Within hybrid DFT (HSE06), Sc on Ge's site in rutile GeO2 in P42/mnm (charge 0, spin 1/2, about Cs symmetry, nucleus: Ge with 6 O at 1.88 to 1.91 Å, 4.32 Å from the atom with the most spin, mean of 2 alike) is found to have a quadrupole coupling eQVzz/h of ⁷³Ge of 16.2 MHz, a field-gradient asymmetry η of 0.54 and a net spin on the atom (in its Voronoi cell) of 0.000 electrons.